Computed values

Be₃WN₄ (P4̄3m, no. 215), carriers: holes
functional: HSE06 without spin-orbit coupling, at 300 K
density-of-states mass of the holes in HSE06 without spin-orbit coupling: 3.26 mₑ